{"compound": "α-dilithium oxide", "system": "selenium-on-lithium substitution (Se_Li), site fraction 1/16", "method": "DFT (LDA)", "remark": "doubtful: it includes the strain energy of another functional's geometry", "substitutional energy [eV]": 5.5}
{"compound": "ordered ZnS0.25Se0.25Te0.5", "space_group": "R3m", "system": "bromine-on-selenium substitution (Br_Se) (site 2 of 2), site fraction 1/6", "method": "DFT (LDA)", "remark": "doubtful: it includes the strain energy of another functional's geometry", "substitutional energy [eV]": 1.0}
{"compound": "CdS", "space_group": "Cm", "system": "Se substituting for S (site 4 of 6), 1 in 24", "method": "r2SCAN+D4", "substitutional energy [eV]": 0.3}
{"compound": "VWSn intermetallic", "space_group": "I4/mmm", "system": "titanium-on-vanadium substitution (Ti_V), site fraction 1/10", "method": "DFT-PBEsol", "substitutional energy [eV]": -0.2}
{"compound": "CoGa2 intermetallic", "space_group": "P21/m", "system": "cadmium-on-gallium substitution (Cd_Ga) (11-fold site), site fraction 1/24", "method": "DFT-r2SCAN", "substitutional energy [eV]": 0.9}
{"compound": "strontium tin telluride SrSn2Te3", "space_group": "C2/m", "system": "sulfur-on-tellurium substitution (S_Te) (site 1 of 2), site fraction 1/15", "method": "r2SCAN-L", "remark": "doubtful: it includes the strain energy of another functional's geometry", "substitutional energy [eV]": -0.6}
{"compound": "Cu", "space_group": "Fm-3m", "system": "Sn substituting for Cu, 1 in 27", "method": "r2SCAN+SOC", "remark": "doubtful: it includes the strain energy of another functional's geometry", "substitutional energy [eV]": 0.6}
{"compound": "hexagonal Ti3Sn", "system": "copper-on-tin substitution (Cu_Sn), site fraction 1/6", "method": "DFT-r2SCAN", "substitutional energy [eV]": 1.5}
{"compound": "ordered Sn0.5Ge0.5S0.25Se1.75", "space_group": "P1", "system": "chlorine-on-selenium substitution (Cl_Se) (site 6 of 7), site fraction 1/14", "method": "r2SCAN+D3(BJ)", "substitutional energy [eV]": -1.0}
{"compound": "SnGeS2Se2", "space_group": "P21/m", "system": "Ga substituting for Sn, 1 in 4", "method": "r2SCAN+rVV10", "substitutional energy [eV]": 0.4}
{"compound": "C15 TaV2", "space_group": "Fd-3m", "system": "Mg substituting for Ta, 1 in 8", "method": "TM", "substitutional energy [eV]": 2.2}
{"compound": "ordered Hf1.5Zr1.5CN2", "space_group": "P3m1", "system": "phosphorus-on-carbon substitution (P_C) (next to 6 Zr), site fraction 1/6", "method": "DFT-HSE06", "substitutional energy [eV]": 1.2}
{"compound": "Ag2CdSiS2Se2", "space_group": "C2", "system": "zinc-on-silver substitution (Zn_Ag), site fraction 1/8", "method": "MS1", "remark": "doubtful: it includes the strain energy of another functional's geometry", "substitutional energy [eV]": 0.4}
{"compound": "dimanganese boride (Mn2B)", "space_group": "I4/mcm", "system": "cobalt-on-manganese substitution (Co_Mn), site fraction 1/16", "method": "DFT-HSE06", "remark": "doubtful: it includes the strain energy of another functional's geometry", "substitutional energy [eV]": -11.4}
{"compound": "Sc2ZrGa2", "space_group": "P4/mbm", "system": "Zn substituting for Ga, 1 in 12", "method": "DFT-PBEsol", "substitutional energy [eV]": 0.8}
{"compound": "titanium tantalum carbide Ti3Ta2C4", "space_group": "C2/m", "system": "niobium-on-tantalum substitution (Nb_Ta), site fraction 1/6", "method": "DFT-PBEsol", "substitutional energy [eV]": 0.1}
{"compound": "AgCu2", "space_group": "Fd-3m", "system": "In substituting for Ag, 1 in 8", "method": "DFT-PBEsol", "remark": "doubtful", "substitutional energy [eV]": -0.3}
{"compound": "Co3Ni intermetallic", "space_group": "P63/mmc", "system": "platinum-on-nickel substitution (Pt_Ni), site fraction 1/6", "method": "DFT-HSE06", "remark": "doubtful: it includes the strain energy of another functional's geometry", "substitutional energy [eV]": -0.8}
{"compound": "samarium ruthenium boride SmRu3B2", "space_group": "P6/mmm", "system": "lanthanum-on-samarium substitution (La_Sm), site fraction 1/6", "method": "PET-OMat-S (machine-learned potential)", "substitutional energy [eV]": 0.2}
{"compound": "cesium neptunium bromide Cs2NpBr6", "space_group": "Fm-3m", "system": "potassium-on-cesium substitution (K_Cs), site fraction 1/8", "method": "PET-OMat-S (machine-learned potential)", "substitutional energy [eV]": 0.5}
{"compound": "Mn3Co intermetallic", "space_group": "P63/mmc", "system": "nickel-on-manganese substitution (Ni_Mn), site fraction 1/18", "method": "DFT-HSE06", "substitutional energy [eV]": -1.9}
{"compound": "titanium tantalum carbide TiTaC2", "space_group": "P2/m", "system": "vanadium-on-titanium substitution (site 2 of 2), site fraction 1/6", "method": "DFT-PBEsol", "substitutional energy [eV]": 1.2}
{"compound": "ordered AlAs0.5Sb0.5", "space_group": "Pm", "system": "silicon-on-aluminum substitution (Si_Al) (site 1 of 6), site fraction 1/12", "method": "DFT-HSE06", "remark": "doubtful: it includes the strain energy of another functional's geometry", "substitutional energy [eV]": 1.9}
{"compound": "tungsten niobium sulfide WNbS4", "space_group": "P-6m2", "system": "iron-on-niobium substitution (Fe_Nb), site fraction 1/4", "method": "SevenNet-l3i5 (machine-learned potential)", "remark": "doubtful: it includes the strain energy of another functional's geometry", "substitutional energy [eV]": 1.7}